First-principles data

TiVO4 (Pmn21), +0.5% biaxial strain in the (001) plane / PBE+U / magnetic moment per atom 0.17 μ_B/atom
rhombohedral Na<sub>2</sub>Mn<sub>3</sub>VO<sub>8</sub> (R-3m), under 8 GPa pressure / TPSS / magnetic moment per atom 0.68 μ_B/atom
tetragonal TiPt<sub>2</sub>Pd (P4mm) / DFT-PBE (remark: doubtful) / magnetic moment per atom 0.09 μ_B/atom
monoclinic Fe<sub>2</sub>Pt<sub>2</sub>PdNi (Cm), +1.2% axial strain in the [100] direction / DFT-PBEsol / magnetic moment per atom 1.24 μ_B/atom
Heusler FeCo<sub>2</sub>Si / DFT-PBE / magnetic moment per atom 1.36 μ_B/atom [measured: saturation moment per atom 1.49 μB]
tetragonal RbInCuN<sub>2</sub> (P-4m2) / LAK / magnetic moment per atom 0.20 μ_B/atom
ZrVS4 (P-3m1) / PBE+D3(BJ) / magnetic moment per atom 0.17 μ_B/atom
HfWTi2O8 (Cmmm), -1% uniaxial strain along [100] / DFT (r2SCAN) / magnetic moment per atom 0.17 μ_B/atom
antiperovskite Mn3PdN (Pm-3m) / DFT-PBE (remark: not the ground state) / magnetic moment per atom 1.89 μ_B/atom
orthorhombic MoIn<sub>4</sub> (Immm), under 2 GPa pressure / DFT (LDA) / magnetic moment per atom 0.14 μ_B/atom
FePt (R-3m) / DFT-PBE / magnetic moment per atom 1.59 μ_B/atom [measured: FePt (L1_0, P4/mmm): saturation moment per atom 1.7 μB (approximate value, magnetometry)]
orthorhombic WVO<sub>4</sub> (Pmn2<sub>1</sub>), +3% biaxial strain parallel to (010) / DFT-PBE / magnetic moment per atom 0.31 μ_B/atom
Li6CuCl8 (Fm-3m) / DFT (LDA) / magnetic moment per atom 0.07 μ_B/atom
orthorhombic MnFeNi<sub>2</sub> (Pmmm) / DFT (r2SCAN) / magnetic moment per atom 2.06 μ_B/atom
rhombohedral MnB<sub>2</sub>VO<sub>6</sub> (R-3) / DFT-PBEsol / magnetic moment per atom 0.60 μ_B/atom
CrPSe<sub>4</sub>, free-standing 2D crystal / DFT-PBE / magnetic moment per atom 0.50 μ_B/atom
orthorhombic Co<sub>2</sub>PtPd (Pmmm) / DFT-PBEsol / magnetic moment per atom 1.10 μ_B/atom
tetragonal Ca<sub>2</sub>RuTaO<sub>6</sub> (P4/mmm), under 12 GPa pressure / DFT-PBEsol / magnetic moment per atom 0.08 μ_B/atom
orthorhombic MnCoPdNi (Pmm2), +0.75% biaxial strain parallel to (100) / DFT-PBEsol / magnetic moment per atom 1.56 μ_B/atom
orthorhombic CsMgCrF<sub>6</sub> (Imma) / DFT (r2SCAN) / magnetic moment per atom 0.33 μ_B/atom
monoclinic RuCo<sub>2</sub>Cu (Cm), -1.5% biaxial strain parallel to (100) / DFT-PBE (remark: doubtful) / magnetic moment per atom 0.93 μ_B/atom
trigonal WVS₃Se (P3m1) / DFT (LDA) / magnetic moment per atom 0.08 μ_B/atom
cubic Nb<sub>3</sub>Co<sub>2</sub>Si (Fd-3m) / DFT-PBE / magnetic moment per atom 0.01 μ_B/atom
monoclinic Fe<sub>4</sub>PtNi<sub>3</sub> (C2/m), +1% biaxial strain parallel to (001) / DFT-PBE / magnetic moment per atom 1.63 μ_B/atom
cubic CsMnF₃, on the lattice of CsCdF3 / PBE+U / magnetic moment per atom 1.00 μ_B/atom
cubic MnNi<sub>2</sub>P (Fm-3m) / DFT (LDA) / magnetic moment per atom 0.97 μ_B/atom
monoclinic PtNi<sub>3</sub> (P2/m) / DFT-PBE / magnetic moment per atom 0.53 μ_B/atom [measured: Ni0.75Pt0.25 (alloy): saturation moment per atom 0.44 μB]
orthorhombic Na<sub>6</sub>VO<sub>5</sub> (Cmcm) / DFT (r2SCAN) / magnetic moment per atom 0.08 μ_B/atom
CoFe (Cmmm) / DFT (LDA) / magnetic moment per atom 2.06 μ_B/atom [measured: CoFe (ordered CsCl type, Pm-3m): saturation moment per atom 2.5 μB (298 K, atomically ordered, approximate value)]
rhombohedral vanadium diselenide (VSe<sub>2</sub>) (R-3m) / PBE+D3(BJ) / magnetic moment per atom 0.15 μ_B/atom
La2Co3 (Cmce) / DFT-PBEsol / magnetic moment per atom 0.34 μ_B/atom
orthorhombic TiV<sub>2</sub>NbO<sub>8</sub> (Cmmm) / r²SCAN+D3(BJ) / magnetic moment per atom 0.25 μ_B/atom